DFT results

* V5S8 (C2/m), Re substituting for S (site 1 of 3), 1 in 16: r²SCAN (remark: doubtful) substitution energy 3.9 eV
* ordered TaW₀.₅Mo₀.₅N₂ (P3m1, #156), As substituting for N (As(N)) (next to 6 Ta), 1 in 16: GGA-PBEsol substitution energy 5.5 eV
* MgAlB₄ (magnesium aluminum boride) (P6/mmm, #191), Tl substituting for Al (Tl(Al)), 1 in 4: revTPSS substitution energy 5.1 eV
* α-Cu₄Ti, Mo substituting for Ti (Mo(Ti)), 1 in 6: PET-MAD-S 1.6 (machine-learned potential) substitution energy 1.9 eV
* CuHg2GaSe4 (I-42m), Sb substituting for Hg, 1 in 8: r²SCAN substitution energy 1.8 eV
* ordered Hg₀.₅Zn₀.₅S₀.₇₅Te₀.₂₅ (Pm, #6), P substituting for S (P(S)) (site 3 of 6), 1 in 12: LDA (remark: doubtful: it includes the strain energy of another functional's geometry) substitution energy 1.1 eV
* P₂RbS₇V (C2, #5), Sb substituting for S (Sb(S)) (site 2 of 4), 1 in 28: r2SCAN+D3(BJ) (remark: doubtful: it includes the strain energy of another functional's geometry) substitution energy 2.5 eV
* Hf₂Nb₂VC₅ (hafnium niobium vanadium carbide) (R3m, #160), W substituting for vanadium (W(V)), 1 in 4: GGA-PBEsol substitution energy 0.6 eV
* Na3ScF6 (P21/c), Cd substituting for Sc, 1 in 4: r²SCAN substitution energy 10.4 eV
* SnS (P4/m), Se substituting for S (site 1 of 2), 1 in 16: SevenNet-l3i5 (machine-learned potential) (remark: doubtful: it includes the strain energy of another functional's geometry) substitution energy 0.0 eV
* MnCo₂Ge (manganese cobalt germanide) (Fm-3m, #225), In substituting for Co (In(Co)), 1 in 16: LDA (remark: doubtful: it includes the strain energy of another functional's geometry) substitution energy 3.3 eV
* ordered Mg₀.₅Zn₀.₅Ag (Fm-3m, #225), Cd substituting for Mg (Cd(Mg)), 1 in 8: r2SCAN+rVV10+SOC substitution energy 0.5 eV